First-principles data

With r²SCAN+rVV10, we obtain for the 197Au Mössbauer resonance in La6Au2NS [P21/c] a quadrupole splitting (Au) of 1.78 mm/s, a field gradient Vzz (Au) of 16.2 ×10²¹ V/m² and a field gradient's asymmetry (Au) of 0.46.

Calculations on the 197Au Mössbauer resonance in CuAuSe2S2 [P21/m] with r2SCAN meta-GGA yield a quadrupole splitting (Au) of 2.42 mm/s, a field gradient Vzz (Au) of 22.7 ×10²¹ V/m² and a field gradient's asymmetry (Au) of 0.16.

Calculations on the 197Au Mössbauer spectrum of ScAu [P21/m] with r2SCAN meta-GGA yield a quadrupole splitting (Au) of 2.60 mm/s, a field gradient Vzz (Au) of 24.5 ×10²¹ V/m² and a field gradient's asymmetry (Au) of 0.02.

Calculations on the 193Ir Mössbauer resonance in Ca3IrAl3Ge2 [P-62m] with r2SCAN meta-GGA yield a quadrupole splitting (Ir) of -2.38 mm/s, a field gradient Vzz (Ir) of -15.4 ×10²¹ V/m² and a field gradient's asymmetry (Ir) of 0.00.